Relaxed structures from a DFT study of atomic Si adsorbed on Si-terminated tetragonal WSi2(112) precovered with 14.5 O per nm²

They can include metastable forms and reference structures, such as a clean host or a free molecule. Learned potentials proposed many of the starting structures, and made any amorphous part.

A slab (O18Si61W24), relaxed in rev-vdW-DF2 with the first 48 atoms held:
103
Lattice="12.8777 0 0 -3.2607 9.6582 0 0 0 22.5" pbc="T T F"
Si 3.079 3.092 6
Si 9.518 3.092 6
Si -0.154 6.311 6
Si 6.285 6.311 6
Si 3.051 9.531 6
Si 9.49 9.531 6
Si 5.51 2.3 6.67
Si 11.949 2.3 6.67
Si 2.276 5.519 6.67
Si 8.715 5.519 6.67
Si -0.957 8.739 6.67
Si 5.482 8.739 6.67
W 1.479 1.485 7.322
W 7.918 1.485 7.322
W 4.685 4.705 7.322
W 11.124 4.705 7.322
W 1.451 7.924 7.322
W 7.89 7.924 7.322
Si 3.887 0.671 7.973
Si 10.326 0.671 7.973
Si 0.654 3.89 7.973
Si 7.093 3.89 7.973
Si 3.86 7.109 7.973
Si 10.299 7.109 7.973
Si 3.085 3.098 8.643
Si 9.524 3.098 8.643
Si -0.148 6.317 8.643
Si 6.29 6.317 8.643
Si 3.057 9.537 8.643
Si 9.496 9.537 8.643
W 5.493 2.283 9.294
W 11.932 2.283 9.294
W 2.26 5.503 9.294
W 8.699 5.503 9.294
W -0.973 8.722 9.294
W 5.465 8.722 9.294
Si 1.462 1.468 9.946
Si 7.901 1.468 9.946
Si 4.668 4.688 9.946
Si 11.107 4.688 9.946
Si 1.435 7.907 9.946
Si 7.874 7.907 9.946
Si 3.893 0.676 10.616
Si 10.332 0.676 10.616
Si 0.66 3.896 10.616
Si 7.099 3.896 10.616
Si 3.866 7.115 10.616
Si 10.304 7.115 10.616
W 9.519 3.082 11.195
W -0.145 6.318 11.187
W 6.266 6.303 11.224
W 3.057 9.525 11.194
W 3.049 3.081 11.301
W 9.493 9.515 11.311
Si 5.477 2.296 12.047
Si 11.829 2.26 12.036
Si 2.19 5.507 12.046
Si 8.73 5.491 12.017
Si -0.879 8.71 11.952
Si 5.367 8.702 12.076
Si 7.845 7.845 12.425
Si 8.011 1.514 12.54
Si 1.362 1.612 12.546
Si 11.155 4.769 12.491
Si 4.812 4.682 12.558
Si 1.611 7.977 12.583
W 7.193 3.857 13.148
W 10.436 7.1 13.146
W 0.497 3.984 13.192
W 3.869 7.034 13.231
W 10.318 0.599 13.319
W 3.965 0.665 13.271
Si 9.086 9.016 13.921
O 1.804 1.116 14.163
O 5.924 0.639 14.513
O 9.099 3.842 14.539
Si 6.907 5.7 14.719
O -0.58 7.136 14.659
Si 5.644 8.683 14.714
O -0.202 3.056 14.817
O 5.873 6.993 14.828
Si 9.65 5.441 14.933
O 3.22 6.056 14.897
Si 6.528 2.22 14.962
Si 3.87 2.508 14.978
Si 3.045 8.694 14.997
Si 9.304 2.231 15.114
Si 2.028 4.966 15.072
Si -0.417 5.491 15.131
Si 0.267 8.579 15.096
Si 11.761 1.782 15.314
Si 1.11 0.179 15.391
O 2.747 3.531 15.543
O 8.229 6.004 15.676
O 7.861 1.998 15.905
O 5.216 2.708 15.892
O 10.996 5.212 15.886
O 1.689 8.298 15.897
O 4.453 8.908 15.873
O 0.87 5.424 16.187
O -0.905 9.174 16.176
O 0.027 0.995 16.289
O 10.509 2.278 16.267

A slab (O18Si61W24), relaxed in rev-vdW-DF2 with the first 48 atoms held:
103
Lattice="12.8777 0 0 -3.2607 9.6582 0 0 0 22.5" pbc="T T F"
Si 3.079 3.092 6
Si 9.518 3.092 6
Si -0.154 6.311 6
Si 6.285 6.311 6
Si 3.051 9.531 6
Si 9.49 9.531 6
Si 5.51 2.3 6.67
Si 11.949 2.3 6.67
Si 2.276 5.519 6.67
Si 8.715 5.519 6.67
Si -0.957 8.739 6.67
Si 5.482 8.739 6.67
W 1.479 1.485 7.322
W 7.918 1.485 7.322
W 4.685 4.705 7.322
W 11.124 4.705 7.322
W 1.451 7.924 7.322
W 7.89 7.924 7.322
Si 3.887 0.671 7.973
Si 10.326 0.671 7.973
Si 0.654 3.89 7.973
Si 7.093 3.89 7.973
Si 3.86 7.109 7.973
Si 10.299 7.109 7.973
Si 3.085 3.098 8.643
Si 9.524 3.098 8.643
Si -0.148 6.317 8.643
Si 6.29 6.317 8.643
Si 3.057 9.537 8.643
Si 9.496 9.537 8.643
W 5.493 2.283 9.294
W 11.932 2.283 9.294
W 2.26 5.503 9.294
W 8.699 5.503 9.294
W -0.973 8.722 9.294
W 5.465 8.722 9.294
Si 1.462 1.468 9.946
Si 7.901 1.468 9.946
Si 4.668 4.688 9.946
Si 11.107 4.688 9.946
Si 1.435 7.907 9.946
Si 7.874 7.907 9.946
Si 3.893 0.676 10.616
Si 10.332 0.676 10.616
Si 0.66 3.896 10.616
Si 7.099 3.896 10.616
Si 3.866 7.115 10.616
Si 10.304 7.115 10.616
W 3.073 3.1 11.221
W 9.517 3.108 11.198
W -0.129 6.291 11.206
W 6.256 6.319 11.204
W 3.058 9.527 11.214
W 9.481 9.498 11.357
Si 5.472 2.325 12.032
Si 11.888 2.335 12.008
Si 8.705 5.52 11.961
Si -0.916 8.682 11.971
Si 2.241 5.48 12.072
Si 5.437 8.739 12.091
Si 7.992 1.589 12.47
Si 11.24 4.734 12.542
Si 4.714 4.763 12.49
Si 1.545 1.495 12.64
Si 1.587 7.947 12.573
Si 7.834 7.879 12.709
W 3.959 0.642 13.127
W 10.373 0.753 13.12
W 10.355 7.061 13.135
W 0.686 3.888 13.225
W 7.088 3.936 13.182
W 3.862 7.182 13.258
Si -2.988 9.396 13.973
O 6.663 5.441 14.486
O 5.7 0.7 14.624
O -0.769 7.005 14.648
O 8.896 3.791 14.729
O 11.8 0.407 14.825
Si 3.434 2.378 14.844
O 2.434 3.703 14.777
O 8.994 0.622 14.866
Si 2.075 5.306 14.949
Si 0.049 8.463 14.861
Si 11.422 2.083 14.978
Si 6.169 2.341 15.017
O -0.139 3.015 15.04
Si 9.696 5.322 14.987
Si 7.438 6.776 14.964
Si -0.384 5.347 15.08
O 3.381 6.242 15.052
Si 2.792 8.748 15.091
Si 5.222 8.657 15.095
Si 2.007 0.6 15.418
Si 8.916 2.244 15.481
O 4.74 2.804 15.768
O 6.49 7.848 15.769
O 1.391 8.241 15.808
O 11.071 5.001 15.851
O 8.665 6.233 15.933
O 7.415 2.208 16.143
O 0.922 5.513 16.119
O 4.007 8.85 16.215
O 10.362 2.256 16.276

A slab (O18Si60W24), relaxed in rev-vdW-DF2 with the first 48 atoms held:
102
Lattice="12.8777 0 0 -3.2607 9.6582 0 0 0 22.5" pbc="T T F"
Si 3.079 3.092 6
Si 9.518 3.092 6
Si -0.154 6.311 6
Si 6.285 6.311 6
Si 3.051 9.531 6
Si 9.49 9.531 6
Si 5.51 2.3 6.67
Si 11.949 2.3 6.67
Si 2.276 5.519 6.67
Si 8.715 5.519 6.67
Si -0.957 8.739 6.67
Si 5.482 8.739 6.67
W 1.479 1.485 7.322
W 7.918 1.485 7.322
W 4.685 4.705 7.322
W 11.124 4.705 7.322
W 1.451 7.924 7.322
W 7.89 7.924 7.322
Si 3.887 0.671 7.973
Si 10.326 0.671 7.973
Si 0.654 3.89 7.973
Si 7.093 3.89 7.973
Si 3.86 7.109 7.973
Si 10.299 7.109 7.973
Si 3.085 3.098 8.643
Si 9.524 3.098 8.643
Si -0.148 6.317 8.643
Si 6.29 6.317 8.643
Si 3.057 9.537 8.643
Si 9.496 9.537 8.643
W 5.493 2.283 9.294
W 11.932 2.283 9.294
W 2.26 5.503 9.294
W 8.699 5.503 9.294
W -0.973 8.722 9.294
W 5.465 8.722 9.294
Si 1.462 1.468 9.946
Si 7.901 1.468 9.946
Si 4.668 4.688 9.946
Si 11.107 4.688 9.946
Si 1.435 7.907 9.946
Si 7.874 7.907 9.946
Si 3.893 0.676 10.616
Si 10.332 0.676 10.616
Si 0.66 3.896 10.616
Si 7.099 3.896 10.616
Si 3.866 7.115 10.616
Si 10.304 7.115 10.616
W 9.522 3.101 11.195
W -0.139 6.306 11.183
W 6.277 6.324 11.226
W 3.051 9.527 11.182
W 9.509 9.537 11.191
W 3.056 3.1 11.303
Si -0.877 8.698 11.933
Si 11.836 2.216 12.014
Si 5.494 2.283 12.066
Si 2.169 5.502 12.052
Si 8.701 5.626 12.073
Si 5.377 8.659 12.109
Si 1.401 1.541 12.504
Si 7.998 1.527 12.542
Si 4.878 4.656 12.519
Si 11.205 4.807 12.542
Si 1.609 7.967 12.581
Si 8.102 8.054 12.69
W 7.226 3.888 13.142
W 10.219 0.651 13.197
W 0.525 3.876 13.228
W 3.835 6.979 13.232
W -2.403 7.163 13.169
W 3.998 0.638 13.273
O 1.808 0.873 14.006
O 5.996 0.646 14.473
O 9.176 3.88 14.529
O -0.341 7.032 14.543
O -0.113 2.78 14.688
Si 5.849 8.712 14.748
Si 6.995 5.708 14.772
O 3.291 5.926 14.838
O 5.993 7.018 14.862
Si -2.249 9.171 14.91
Si 6.578 2.239 14.967
Si 9.724 5.488 14.96
Si 3.115 8.713 14.97
Si 11.748 1.476 15.075
Si 9.368 2.249 15.064
Si 3.864 2.349 15.09
Si 2.09 4.835 15.085
Si -0.33 5.449 15.127
Si 0.343 8.525 15.099
O 2.781 3.426 15.629
O 8.301 5.979 15.745
O 12.747 0.357 15.754
O 4.552 8.912 15.79
O 7.926 2.036 15.889
O 5.254 2.647 15.91
O 11.086 5.222 15.89
O 1.78 8.316 15.905
O -0.967 8.998 15.99
O 10.64 2.15 16.136
O 0.955 5.357 16.188
